Computed values

According to DFT (PBEsol), Al2PdHf (P4/mmm) (on the lattice of HfPdGa2) (remark: without LO-TO splitting) has a top zone-centre optical mode of 332 cm⁻¹.
According to DFT (PBEsol), YLaLi2Te4 (P2/m) has a lowest optical phonon frequency at Γ (imaginary shown as negative) of 41.59 cm⁻¹.
At the DFT (PBEsol) level, Sr3AsP (Pmmn) shows a hole effective mass (harmonic mean over directions) of 0.421 mₑ.
According to r2SCANh, HgSr2Ge (I4/mmm) has an average volume per atom of 29.7 Å^3/atom.
According to r2SCAN meta-GGA, gallium nitride (P42/mnm) has an energy relative to wurtzite of 56.52 meV atom⁻¹.
According to r2SCAN meta-GGA, Mg3Ca3Ge2O2 (Fmm2) has a computed E_gap of 0.00 eV.
According to DFT (PBEsol), MoGaO4F (P4/nmm) has an elastic stiffness coefficient c13 of 56.35 GPa, an elastic stiffness coefficient c33 of 128.1 GPa, an elastic stiffness coefficient c44 of 35.67 GPa, a polycrystalline Poisson's ratio ν (Hill average) of 0.299, an aggregate compressional wave velocity V_P of 6.024 km/s and a transverse acoustic velocity v_T in polycrystalline form of 3.227 km/s.
According to DFT-LDA, Sc2La6SO (Fm-3m) (remark: doubtful: the cell and its end members may not have kept one structure) has an energy of mixing ΔE_mix (reference states: La3ScO and La3ScS, both in space group Pm-3m) of -8.472 meV atom⁻¹.
At the DD-RSH-CAM level, Ti2HfGeO8 (Cmmm) (on the lattice of HfSn2GeO8) shows a computed E_gap of 4.09 eV.
At the HSE03 level, Pt5Mn (Cmmm) shows an average volume per atom of 15.1 Å^3/atom.
At the PET-OMat-S (machine-learned potential) level, yttrium monosilicide (P21/m) shows an average volume per atom of 21.7 Å^3/atom.
At the TM level, Ga3ZnSr3Si2 (P-62m) shows a formation energy per atom of -0.35 eV/atom.
At the PET-MAD-S 1.6 (machine-learned potential) level, Al2GeS (I-42d) shows an arithmetic mean of the Voigt and Reuss shear moduli of 33.91 GPa, a VRH-averaged elastic modulus E of 87.56 GPa, an elastic stiffness coefficient c11 of 95.70 GPa, an elastic stiffness coefficient c12 of 57.86 GPa, an elastic stiffness coefficient c13 of 53.68 GPa and an elastic stiffness coefficient c33 of 106.8 GPa.
At the PET-MAD-S 1.6 (machine-learned potential) level, Nb2Ta2CN (P3m1) (-2% biaxial strain in the (0001) plane) shows an elastic strain energy of 13.52 meV atom⁻¹ and an average in-plane normal stress (+ tensile, − compressive) of -7.965 GPa.
According to HSE06 hybrid DFT, MgCd2Zn2Se5 (I-4m2) (on the lattice of MgHg2Zn2Se5) has a computed E_gap of 2.00 eV.
At the r2SCAN meta-GGA level, Al2B3N5 (Imm2) shows a transverse acoustic velocity v_T in polycrystalline form of 7.768 km/s and a θ_D from elastic constants of 1302 K.
At the r2SCAN meta-GGA level, In2MgSe2S2 (P1) shows an average ε_∞ of 5.339 and a direction-averaged n(0) of 2.311.
According to Stillinger-Weber (force field), Hg5CdS4Te2 (P3m1) has an average volume per atom of 27.5 Å^3/atom.
In the lab, Ni3Mn (phase not stated) shows a saturation moment per atom of 1.02 μB. At the AM05 level, Ni3Mn (R-3m) shows a net magnetization of 1.20 μB per atom.
At the r2SCAN meta-GGA level, In2Bi2S5O (P1) (-1.5% biaxial strain in the (010) plane) shows an average volume per atom of 23.2 Å^3/atom.
At the PET-OMat-S (machine-learned potential) level, TlScLi2S2Se2 (P1) shows an average volume per atom of 25.6 Å^3/atom.
At the DFT (PBEsol) level, BaRbAs (F-43m) (remark: doubtful) shows an average ε_∞ of 6.519 and a direction-averaged n(0) of 2.553.
At the HSE06 hybrid DFT level, Cu4Sb (I4/m) shows a computed E_gap of 0.00 eV.
According to optB88-vdW, InCrO2 (R-3m) (+1.5% biaxial strain in the (11-20) plane, other dimensions held) has a net magnetization of 0.73 μB per atom.